HISS run on V3B4 in Immm, +1% strain applied along the [100] axis finished: near-Fermi-level density of states (DOS, window half-width ≈ 0.2 eV) = 0.265 states/eV per atom, strain-induced change in total energy = 1.734 meV atom⁻¹, uniaxial stress (+ tensile, − compressive) = 6.880 GPa
LDA run on Al2PtTi in P4/mmm, same cell size and shape as TiNiAl2 finished: near-Fermi-level density of states (DOS, window half-width ≈ 0.2 eV) = 0.329 states/eV per atom, Fermi-surface average of vF = 4.039 10⁵ m/s
PBEsol run on ZnAu in P-6m2 finished: near-Fermi-level density of states (DOS, window half-width ≈ 0.2 eV) = 0.385 states/eV per atom
r²SCAN run on Ag3In in Pmmm finished: near-Fermi-level density of states (DOS, window half-width ≈ 0.2 eV) = 0.282 states/eV per atom, Fermi-surface average of vF = 11.80 10⁵ m/s, intraband plasma frequency ωp (isotropic average) = 8.299 eV, ρ0λ averaged over transport directions = 9.554 10⁻¹⁶ Ω m²
PBEsol+U run on Gd2N in R-3m finished: near-Fermi-level density of states (DOS, window half-width ≈ 0.2 eV) = 0.578 states/eV per atom, Fermi-surface average of vF = 3.888 10⁵ m/s, spin polarization ratio near the Fermi energy = -6.20 %, largest local magnetic moment (spin contribution) = 7.036 Bohr magnetons
r2SCAN+rVV10 run on Mn3CrHf2 in R-3m, -0.75% strain applied along the [1-100] axis (remark: doubtful) finished: near-Fermi-level density of states (DOS, window half-width ≈ 0.2 eV) = 0.609 states/eV per atom, spin polarization ratio near the Fermi energy = 3.30 %, largest local magnetic moment (spin contribution) = 2.714 Bohr magnetons
AM05 run on Ti4ZrRh in P4/mmm, on the lattice of Hf4ZrRh finished: near-Fermi-level density of states (DOS, window half-width ≈ 0.2 eV) = 1.298 states/eV per atom
r²SCAN run on GaZnSrGe2 in I-4m2 finished: near-Fermi-level density of states (DOS, window half-width ≈ 0.2 eV) = 0.251 states/eV per atom, arithmetic mean of the Voigt and Reuss shear moduli = 18.83 GPa, Hill-averaged Young's modulus = 51.02 GPa, elastic modulus C11 = 71.57 GPa, elastic modulus C12 = 61.70 GPa, elastic modulus C13 = 45.07 GPa
LDA run on Al2Zn4Ba2SiGe in Amm2, -2.25% axial strain along [001] at fixed cross-section finished: near-Fermi-level density of states (DOS, window half-width ≈ 0.2 eV) = 0.376 states/eV per atom, strain-induced change in total energy = 3.570 meV atom⁻¹, uniaxial stress (+ tensile, − compressive) = -2.656 GPa
HSE03 run on LaPtAs in I41md, +3% biaxial strain in the (110) plane, other dimensions held finished: near-Fermi-level density of states (DOS, window half-width ≈ 0.2 eV) = 0.374 states/eV per atom, strain-induced change in total energy = 31.04 meV atom⁻¹, ⟨σ∥⟩ (tension positive) = 6.767 GPa
LDA run on In2LiPd in Fm-3m finished: near-Fermi-level density of states (DOS, window half-width ≈ 0.2 eV) = 0.249 states/eV per atom, Fermi-surface average of vF = 10.68 10⁵ m/s
r²SCAN run on Zr3Pt2RuZn3 in P-62m finished: near-Fermi-level density of states (DOS, window half-width ≈ 0.2 eV) = 0.704 states/eV per atom